Computed values

crystal & space group & case & theory & phonon thermal diffusivity D$_{ph}$ [mm²/s] & heat-capacity-weighted mean anharmonic linewidth relative to frequency (%) \\
\hline
Sr(H$_2$PO$_2$)$_2$ (strontium hypophosphite) & C2/c, #15 & 300 K & r²SCAN+rVV10 & 1.8 & 2.1 \\